Simulation summary

RPBE//r2SCAN+rVV10 predicts that the etch step *Mo + *Cl → MoCl(g) (the Mo is an adatom, and takes Cl from the terrace) on Mo(110) with a terrace Cl density of 0.9 per nm² (1.12 nm^2 surface supercell) (remark: not checked against measurements; the open-shell product is less sure) has a reaction energy (to the separated products) of 4.73 eV and a desorption energy of the gaseous product of 4.20 eV.
rev-vdW-DF2//r2SCAN+rVV10 gives the etch step Br2(g) → 2 Br (each on 1 Ge) (Br2 breaking its Br-Br bond) on p(2×2) buckled-dimer reconstruction of clean Ge(100) (supercell cross-section 1.28 nm²) (remark: not checked against measurements) a reaction energy (from the separated reactants to the product) of -3.44 eV.
r2SCAN+rVV10//rev-vdW-DF2 gives the reaction hfac* + NH3* → Hhfac* + NH2* on Rh(111) (Hhfac: hexafluoroacetylacetone (enol), hfac: hexafluoroacetylacetonate) (remark: not checked against measurements; the slab's lower magnetic state isn't used) a reaction energy (each species adsorbed separately) of 0.19 eV.
RPBE//r2SCAN+rVV10 predicts that the reaction O-H* + (O)2TaCl3* → (O)3TaCl2* + HCl (later ligand exchange; following O-H* + TaCl5 → O-TaCl4* + HCl and then O-H* + O-TaCl4* → (O)2TaCl3* + HCl; the grafted Ta is bonded to two O of the surface) on amorphous SiO2 with 4.1 OH per nm² (1.45 nm² cell) (remark: not checked against measurements; may be largely strain; one patch of a glass that a learned potential made) has a reaction energy (to the separated products) of 0.66 eV, a reaction energy (to the adsorbed products, before desorption) of 0.76 eV and a desorption energy of the gaseous product of -0.10 eV.
rev-vdW-DF2 gives the reaction Al(Me-amd)(C2H5)* → Al(C2H5)* + Me-amd* on Al-terminated θ-CuAl2(001) (Me-amd: N,N'-dimethylacetamidinate) (remark: this method puts whole depositions too far uphill) a reaction energy (each species adsorbed separately) of 0.24 eV.
r2SCAN on r2SCAN+rVV10 geometries gives the reaction Si-O + HF → Si-F + H-O of one molecule with one Si-O bond in carbon-doped oxide (SiCOH) with one CH3 for every three Si (amorphous Si30C10O55H30 model) (site selected for a low-energy activated complex, Si–O distance 1.64 Å, first shell of 3 O and 1 C for the attacked Si and 2 Si for the leaving O, Si–O–Si = 124°) (remark: the same calculation in r2SCAN+rVV10 missed its lab check on reaction energies; the glass is a bond-switching model) a reaction energy (from the free gas and the empty glass, negative if favourable) of -0.46 eV.
rev-vdW-DF2 gives the cyclo[CH(SiH3)CHCHCHCH](a) → Cp(a) + SiH3(a) step on a NiSi2(111) slab with Si termination (remark: not checked against measurements) a reaction energy (each species adsorbed separately) of -0.13 eV.
rev-vdW-DF2 predicts that the dissociation of CH3CH2CHC* into CH3CHCHC* and H* on the Si-terminated TiSi(210) surface (lattice parameters b < c < a) (remark: not checked against measurements) has a reaction energy (each species adsorbed separately) of -0.03 eV.
HSE06-D3(BJ)//r2SCAN+rVV10 gives the reaction SiH2Cl* → SiH2* + Cl* (decomposition of an adsorbed fragment; the group's Cl moves to a surface Si atom that is three or more bonds from its site, and its Si atom bonds to a surface Ge atom that is two bonds from its site) at the two atoms of one dimer (Si-SiH2Cl and Si-Cl) on otherwise clean pseudomorphic Si0.5Ge0.5(001)-2×1 on Si (−2.0% in-plane strain) (periodic surface cell, 2.36 nm²) (remark: not checked against measurements; a state with two lone dangling bonds may have a lower, spin-polarized form; one random arrangement of the alloy; the reference surface relaxed to a lower form) a reaction energy of -0.09 eV.
RPBE//rev-vdW-DF2 predicts that SiH3F(ads) → SiH2F(ads) + H(ads) on CoSi(100) with mixed Co/Si termination (remark: not checked against measurements) has a reaction energy (each species adsorbed separately) of -0.25 eV.
optB88-vdW//r2SCAN+rVV10 gives the reaction Ru(EtCp)(NC4H4) → C11H12NRu* + H* (by C-H scission; Ru(EtCp)(NC4H4) = (ethylcyclopentadienyl)(pyrrolyl)ruthenium) at a full inhibitor layer of acetic acid (bound by AcOH → C2H3O2* + ½ H2; 7.6 per nm²), less one molecule per cell, on clean Ru(0001) surface (simulation cell cross-section 1.57 nm²) (remark: not checked against measurements) a reaction energy (from the separated reactants to the adsorbed products) of 0.67 eV.
r2SCAN+rVV10 gives the reaction O-H* + Hf(OtBu)4 → O-Hf(OtBu)3* + tBuOH (Hf(OtBu)4 = tetrakis(tert-butoxo)hafnium) on amorphous HfO2 with 6.7 OH per nm² (2.39 nm² cell) (remark: not checked against measurements; includes a surface proton's move; one patch of a glass that a learned potential made) a reaction energy (from the separated reactants to the adsorbed products) of -2.23 eV, a reaction energy (from the separated reactants to the separated products) of -1.41 eV and a desorption energy of the gaseous product of 0.82 eV.
rev-vdW-DF2 gives the decomposition of adsorbed cyclo[CH(SiH2)CHCHCHCH] to adsorbed cyclo[CH(SiH)CHCHCHCH] and adsorbed H on Si-terminated IrSi(011) (cell axes b < a < c) (remark: not checked against measurements) a reaction energy (each species adsorbed separately) of -0.04 eV.
r2SCAN+rVV10//rev-vdW-DF2 gives the reaction Al(CH3)3* + CuCl* → Al(CH3)3Cl* + Cu* on Cu(111) (remark: this method puts whole depositions too far uphill) a reaction energy (each species adsorbed separately) of 0.37 eV.
optB88-vdW//rev-vdW-DF2 predicts that the surface reaction CHCHCHCCH_ads → CHCHCH_ads + CHC_ads at the Hf/N-terminated (100) surface of HfN (remark: not checked against measurements; the program warned about an electronic state) has a reaction energy (each species adsorbed separately) of 0.33 eV.
HSE06-D3(BJ)//r2SCAN+rVV10 predicts that the reaction N-H* + Ru(tmm)(CO)3 → N-Ru(CO)3(tmm·H)* (Ru(tmm)(CO)3 = tricarbonyl(trimethylenemethane)ruthenium) at a full inhibitor layer of trichloro(propyl)silane (bound by Si(nPr)Cl3 + H* → SiC3H7Cl2* + HCl; 2.6 per nm²) on amorphous Si3N4 with 4.3 NH2 and 4.3 NH per nm² (1.16 nm² cell) (remark: not checked against measurements; its edge-sharing tetrahedra may be unusually reactive; one patch of a glass that a learned potential made; the slab has a lower form) has a reaction energy (from the separated reactants to the adsorbed products) of 2.31 eV.
optB88-vdW//rev-vdW-DF2 predicts that the reaction acac* → CH3C(CH)O* + CH3CO* on Si-terminated CoSi2(111) (acac: acetylacetonate) (remark: not checked against measurements) has a reaction energy (each species adsorbed separately) of -0.34 eV.
r2SCAN+rVV10//rev-vdW-DF2 gives the reaction between adsorbed Sc(CH3CH(CH2)CH3)Br2 and adsorbed atomic hydrogen giving adsorbed ScBr2 and CH3CH(CH3)CH3 on the (111) surface of Al3Sc terminated by aluminum and scandium (remark: this method puts whole depositions too far uphill) a reaction energy (each species adsorbed separately) of 0.08 eV.
RPBE//rev-vdW-DF2 predicts that *Ta(CH3)3 → *Ta(CH3)2 + *CH3 on the Si-terminated (10-12) facet of TaSi2 (remark: this method puts whole depositions too far uphill; the surface itself rearranges) has a reaction energy (each species adsorbed separately) of -0.62 eV.
rev-vdW-DF2 predicts that the reaction Ti(CH3CH(CH3)O)4* → Ti(CH3CH(CH3)O)3* + CH3CH(CH3)O* on N/Ti-terminated TiN(100) (remark: this method puts whole depositions too far uphill) has a reaction energy (each species adsorbed separately) of 1.26 eV.
r2SCAN on r2SCAN+rVV10 geometries gives the reaction Ti-O + H2 → Ti-H + H-O of one molecule with one Ti-O bond in amorphous phase of TiO2 (minimum encountered when sampling such bonds) (remark: the same calculation in r2SCAN+rVV10 missed its lab check on reaction energies; a learned potential made the glass; the search is unsure in glasses with a metal; reducing the cations instead may be far more favourable; the attacked bond doesn't fully break) a reaction energy (from the free gas and the empty glass, negative if favourable) of 0.60 eV.
ωB97M-V//r2SCAN+rVV10 gives the reaction [C5H7O2]* + Mo(MeCp)(CO)2(NO) → [C5H7O2]Mo(MeCp)(CO)(NO)* + CO (Mo(MeCp)(CO)2(NO) = dicarbonyl(methylcyclopentadienyl)(nitrosyl)molybdenum) at a full inhibitor layer of acetylacetone (enol) (bound by Hacac + OH* → C5H7O2* + H2O; 3.6 per nm²), less one molecule per cell, on a-Al2O3 with a surface OH coverage of 7.2 per nm² (simulation cell cross-section 1.11 nm²) (remark: not checked against measurements; one patch of a glass that a learned potential made; the slab has a lower form) a reaction energy (from the separated reactants to the adsorbed products) of 1.02 eV and a reaction energy (from the separated reactants to the separated products) of 1.04 eV.
rev-vdW-DF2 predicts that CH3N(CH)CHCH(O)N(CH3)CH3(ads) → CH3N(C)CHCH(O)N(CH3)CH3(ads) + H(ads) on the Co(0001) surface (remark: not checked against measurements) has a reaction energy (each species adsorbed separately) of -0.20 eV.
r2SCAN+rVV10//rev-vdW-DF2 predicts that H atom transfer from adsorbed Nb(CH3)3Cl2 to the Si-terminated NbSi2(10-12) surface, leaving Nb(CH2)(CH3)2Cl2* (remark: this method puts whole depositions too far uphill; a bond is so stretched that an adsorbate may be little more than its pieces) has a reaction energy (each species adsorbed separately) of -0.95 eV.